rev-vdW-DF2 run on Ti(NH2)F4 adsorbed on N/Ti-terminated TiN(100) finished: shortest bond from adsorbate Ti to surface N = 2.12 Å, shortest bond from adsorbate Ti to surface Ti = 3.08 Å, shortest bond from adsorbate F to surface Ti = 2.04 Å, shortest bond from adsorbate N to surface Ti = 2.15 Å, longest Ti-F bond length within the adsorbate = 2.00 Å, Ti-N bond length within the adsorbate = 2.06 Å
r2SCAN-D4/SMD//B3LYP-D4 with no outer waters run on the aqueous conversion of [Fe(NH3)3(OH)(H2O)2]²⁺ (octahedral, sextet) to [Fe(NH3)3(OH)(H2O)2]²⁺ (octahedral, doublet) (remark: not checked against measurements) finished: standard Gibbs energy change at 25 °C = 36.9 kJ/mol
optB86b-vdW run on parallel bilayer of MgCl2 on H-MoTe2 in AbA AbC stacking, sites lettered from the bottom, anions in capitals, strained to a common lattice (remark: not checked against measurements; sensitive to the choice of valence shells) finished: energy relative to AbA BcA stacking = 50.91 meV per unit cell, interlayer spacing between the facing atomic planes = 3.912 Å
PBEsol on rescaled r2SCAN geometries run on RuAl (ruthenium aluminide) (space group Pm3̄m, No. 221), bound H–vacancy pair, with the vacancy on the Al site,, H next to 1 Ru and 1 Al, one Ru atom moved from its own site to a site of Al, including the vacancy's formation, H taken from H2 gas, removed Al referred to the pure element (remark: not checked against measurements) finished: solution energy (without zero-point energy) = 3.44 eV, solution energy (with zero-point energy from r2SCAN) = 3.50 eV